DFT-r2SCAN gives rhenium-on-aluminum-site plus aluminum monovacancy pair in Re2Al in I4/mmm, No. 139 (remark: this method missed its lab check on diffusion in compounds; uses lower magnetic states in which it wasn't relaxed) an effective defect formation energy in the stoichiometric compound at 300 °C of 4.01 eV.
transition-state theory on rev-vdW-DF2//r2SCAN+rVV10 predicts that the reaction BuSH → SBu* + H* (by S-H scission, with the H going to the surface's O; BuSH = butanethiol) on W(110)-(2×1)-O (0.5 ML, threefold hollow sites) (at a gas pressure of 10 Pa, in a 1.13 nm² simulation cell) (remark: this method missed its lab check on sticking probabilities; the product can fall back, so it assumes a further step that takes 1 s; with estimated vibrations) has a log10 of the net turnover frequency in s⁻¹ at 150 °C, neglecting competing reactions of 1.9, a log10 of the net turnover frequency in s⁻¹ at 250 °C, neglecting competing reactions of -0.9, a log10 of the net turnover frequency in s⁻¹ at 350 °C, neglecting competing reactions of -2.9 and a log10 of the net turnover frequency in s⁻¹ at 450 °C, neglecting competing reactions of -4.4.
DFT-HSE06 gives an N dangling bond (backed by two Ga and one Al) with added H near the interface of SiO2 on the polar faces of Al0.25Ga0.75N (1.1 Å from the SiO2/N-face Al0.25Ga0.75N(000-1) interface (interface 2), on the Al0.25Ga0.75N side) (remark: one site in one model; a lower structure may be missing; not checked against measurements) a binding energy (positive if bound) relative to interstitial H 4.8 Å into the Al0.25Ga0.75N (Fermi level at the VBM of Al0.25Ga0.75N) of 1.62 eV, a binding energy (positive if bound) relative to interstitial H 4.8 Å into the Al0.25Ga0.75N (Fermi level at mid-gap of Al0.25Ga0.75N) of 3.37 eV and a binding energy (positive if bound) relative to interstitial H 4.8 Å into the Al0.25Ga0.75N (Fermi level at the CBM of Al0.25Ga0.75N) of 1.83 eV.
r2SCAN on HSE06 geometries predicts that the O–O complex (O_i–O_i) in sapphire (Al2O3) (charge +1, spin 1/2, about C1 symmetry, nucleus: O with 1 O at 1.39 Å and 2 Al at 1.80 to 1.83 Å, part of the defect, 2.14 Å from the atom with the most spin) has a ¹⁷O quadrupolar coupling constant C_Q of -16.9 MHz and a site spin magnetisation (Voronoi-cell integration) of 0.068 electrons.
ωB97X-D3(BJ) predicts that gaseous SiCl3(OCH2CF3)⁻ (doublet, anion of: trichloro(2,2,2-trifluoroethoxy)silane) has a largest angle subtended at Si by Cl and O of 103 degrees.
r2SCAN+rVV10 predicts that an adatom of Au on free-standing monolayer 1T-HfS2 (remark: depends on the cell's size; not checked against measurements) has a zero-charge defect formation energy, bulk fcc gold reservoir of 2.48 eV.
transition-state theory on HSE06-D3(BJ)//r2SCAN+rVV10 predicts that the reaction MeSH → SMe* + H* (by S-H scission, opening one of the surface's Si-O bonds; MeSH = methanethiol) on non-crystalline SiO2 with 4.1 surface OH groups per square nanometer (at a gas pressure of 10 Pa, in a 1.45 nm² simulation cell) (remark: r2SCAN+rVV10 missed its lab check on sticking probabilities; a lower path may exist; one patch of a glass that a learned potential made; the product can fall back, so it assumes a further step that takes 1 s; the slab has a lower form; with estimated vibrations) has a log10 of the net turnover frequency in s⁻¹ at 150 °C, neglecting competing reactions of -13.9, a log10 of the net turnover frequency in s⁻¹ at 250 °C, neglecting competing reactions of -13.8, a log10 of the net turnover frequency in s⁻¹ at 350 °C, neglecting competing reactions of -13.6 and a log10 of the net turnover frequency in s⁻¹ at 450 °C, neglecting competing reactions of -13.5.
rev-vdW-DF2 gives the reaction Mo(CH2CHCH2)Cp(CO)2* → MoCp(CO)2* + CH2CHCH2* on Mo(110) precovered with 11.4 H per nm² (in-plane cell area 1.75 nm²) (remark: this method missed its lab check on clean surfaces' barriers; an adsorbed state may be short-lived; the path may rise further; only an estimate, as no saddle converged) an activation energy (E_a) relative to the adsorbed reactant state of 0.24 eV.
RPBE//rev-vdW-DF2 gives the dissociation of Al(N(CH3)2)(C2H5)* into Al(C2H5)* and N(CH3)2* on Al-terminated γ-TiAl(110) (remark: this method puts whole depositions too far uphill) a reaction energy for separately adsorbed reactants and products of 0.14 eV.
r2SCAN + T-matrix and Boltzmann transport gives a Ge-for-Si substitution in β-Si3N4 (neutral defects, 1 × 10²⁰ cm⁻³, directionally averaged) (remark: this method missed its lab check; this method makes the pure crystal's conductivity far too high) a lattice thermal conductivity κ_L at 200 K of 159 W/(m·K), a lattice thermal conductivity κ_L at 400 K of 82.3 W/(m·K) and a lattice thermal conductivity κ_L at 600 K of 56.8 W/(m·K).
DFT-r2SCAN gives the fcc Cu(111) / 12 F atoms per nm² / fcc Cu(111) junction (listed from the bottom up, close-packed rows parallel, the two leads aligned) (remark: an idealized interface) a net areal charge of the F from Bader (QTAIM) partitioning of -9.0 e/nm².
HSE06 on r2SCAN+rVV10 geometries gives ZrO2 in the antipolar Pbca structure, dual-substituted on the cation sublattice with 6.25% Y and 6.25% Ta (relaxed lattice parameters and positions (zero stress), one Zr28Y2Ta2O64 SQS, no configurational averaging) (remark: not checked against measurements) a relative energy (polar Pca2_1 phase = 0) of -7.7 meV per formula unit.
ωB97M-V//ωB97X-D3(BJ) predicts that gaseous SeEtCl (name: chloro(ethyl)selenium) has a Se 4p weight in the hole orbital created by vertical ionization of 80 %, a Cl 3p weight in the hole orbital created by vertical ionization of 15 % and an rms radius of the hole orbital for vertical ionization of 1.6 Å.
DFT-r2SCAN gives the coherent twin boundary on (111) in ZnS in F-43m (a rotation twin, with 10×10²⁰ free electrons per cm³) (remark: not checked against measurements) a fault energy per unit area of 10.7 mJ/m².
DFT-r2SCAN gives an O atom (neighbours Ga at 1.92 Å (which has 5 O), In at 2.11 Å (6 O), In at 2.14 Å (6 O), In at 2.63 Å (6 O); 2.02 Å from the defect) at an O vacancy (charge +1; the missing O was bonded to 3 In and 1 Ga; nearest metals Ga at 1.7 Å, In at 1.9 Å, In at 2.4 Å, In at 3.2 Å and Ga at 3.4 Å) in amorphous ternary oxide containing indium and gallium in a mole ratio of 3 to 1 (remark: a learned potential made the glass; it may ionize in a larger cell; this form is never the stable one in HSE06) a s-channel spin population in the atom's projector augmented-wave sphere of 0.005 electrons and a p-orbital spin population in the atom's PAW sphere of 0.037 electrons.
rev-vdW-DF2//r2SCAN+rVV10 gives TiCl4 adsorbed on a full inhibitor layer of acetylacetone (enol) (bound by Hacac → C5H7O2* + ½ H2; 3.4 per nm²), less one molecule per cell, on clean TiN (100) facet (A = 1.78 nm² per cell) (remark: not checked against measurements; it binds more strongly between the inhibitors; the adsorbed precursor is ionized, so this holds only at about one per cell) an E_ads of the molecule (negative = bound) of -0.77 eV.